| Crystal | Space group | expt. | Method | ΔE_f [eV atom⁻¹] |
|---|---|---|---|---|
| monoclinic iron orthotitanate | C2/c | Fe2TiO4 (ulvospinel, Fd-3m): formation enthalpy = -1488.5 kJ/mol (298 K) | r2SCAN+U | -2.25 |